{"compound": "Au3Ni12Co", "space_group": "P4/mmm", "method": "DFT (PBEsol)", "magnetic moment per atom [μ_B/atom]": 0.53}
{"compound": "PtCo3Al", "space_group": "Imm2", "system": "on the lattice of PtCu3Al", "method": "DFT (PBEsol)", "isotropic aggregate VP [km s⁻¹]": 4.956, "aggregate shear-wave velocity VS [km s⁻¹]": 2.599, "Debye temperature from elastic constants [K]": 371.8}
{"compound": "Pd6MnSc", "space_group": "P4/mmm", "method": "PET-OMat-S (machine-learned potential)", "bulk modulus [GPa]": 137}
{"compound": "Ni2FePt2Si2", "space_group": "C2/m", "system": "↑↑ spin arrangement", "method": "r2SCAN meta-GGA", "calculated energy gap [eV]": 0.00}
{"compound": "TaSn2ScO6", "space_group": "Fm-3m", "method": "BEEF-vdW", "average volume per atom [A^3/atom]": 13.8}
{"compound": "C6H10Cl4N4Pt", "space_group": "P-1", "system": "at 1 GPa", "method": "HISS", "calculated energy gap [eV]": 4.70}
{"compound": "GaAlCu3NiHf2", "space_group": "P3m1", "method": "DFT (PBEsol)", "electronic DOS in a window of about ±0.4 eV centered on the Fermi energy [states/eV per atom]": 0.432}
{"compound": "SrMg2Cd6", "space_group": "Immm", "method": "HSE06 hybrid DFT", "average volume per atom [A^3/atom]": 24.7}